DFT results

[r2SCAN meta-GGA] Fe2Ni12AlGa in I4/mmm (remark: doubtful: it includes the strain energy of another functional's geometry): ΔH_mix relative to FeNi6Ga (P4/mmm) and FeNi6Al (P4/mmm) = 0.989 meV atom⁻¹